First-principles data

With hybrid DFT (HSE06), we obtain for AuAlTe$_2$ in #122 a volume per atom of 30.0 Å3/atom.

With PET-OMat-S (machine-learned potential), we obtain for MoRe8 in I4/mmm an E$_{form}$ of 0.28 eV/atom.

With DFT (LDA), we obtain for AgCuMgSiSe$_4$ in #82 an electron effective mass m* of 0.09 m_0.

Calculations on MnCr$_2$Se$_4$ in #2 ((001) plane strained biaxially by -3%, remaining dimensions unchanged) with hybrid DFT (HSE06) yield a calculated band gap E$_g$ of 0.93 eV.